{"formula": "Fm-3m TmN(100) on Fd-3m Ge(111)", "xc": "r2SCAN+rVV10", "work of separation W_sep [J m⁻²]": 1.28, "smallest cross-interface atomic separation [Å]": 1.97, "interface dipole (ID) [eV]": -1.30}
{"formula": "TiAlN2(001) [rock salt (100)]/Ag3PS4(100)", "xc": "r2SCAN+rVV10", "remark": "this method failed a lab check: work of separation", "work of separation W_sep [J m⁻²]": 1.50}
{"formula": "R-3m SrSn2As2(0001) on Pm-3m FeRh(111)", "xc": "r2SCAN+rVV10", "work of separation W_sep [J m⁻²]": 2.78, "smallest cross-interface atomic separation [Å]": 2.59, "junction contact potential [eV]": -0.942}
{"formula": "Al(111)/MgAl2O4(111), fit 3", "xc": "r2SCAN+rVV10", "remark": "this method failed a lab check: work of separation", "work of separation W_sep [J m⁻²]": 2.58}
{"formula": "Cu(100)/SrCO3(101)", "xc": "r2SCAN+rVV10", "remark": "this method failed a lab check: work of separation", "work of separation W_sep [J m⁻²]": 0.638}
{"formula": "Sr3BiN(110)/BaZnF4(010)", "xc": "r2SCAN+rVV10", "work of separation W_sep [J m⁻²]": 0.702, "smallest cross-interface atomic separation [Å]": 2.41, "interface dipole (ID) [eV]": -0.832}
{"formula": "AlGaAs2(100) [zincblende (110)]/SiB3(110)", "xc": "r2SCAN+rVV10", "work of separation W_sep [J m⁻²]": 1.82, "smallest cross-interface atomic separation [Å]": 2.06, "interface dipole (ID) [eV]": 0.497}
{"formula": "rhombohedral MoS2(0001)/InAs(111)A", "xc": "r2SCAN+rVV10", "work of separation W_sep [J m⁻²]": 0.361, "smallest cross-interface atomic separation [Å]": 3.20, "interface dipole (ID) [eV]": 0.511}